{"formula": "Mn₂FeTe₃", "sg": "R32, no. 155", "case": "(0001) plane strained biaxially by -0.75%", "xc": "LDA", "electronic DOS in a window of about ±0.4 eV centered on the Fermi energy [states/eV per atom]": 1.151, "spin polarisation in the vicinity of the Fermi level [%]": -44.30, "maximum site-projected spin moment [μB]": 3.416}
{"formula": "HfNbC₂", "sg": "P4/mmm, no. 123", "xc": "r²SCAN", "electronic DOS in a window of about ±0.4 eV centered on the Fermi energy [states/eV per atom]": 0.280}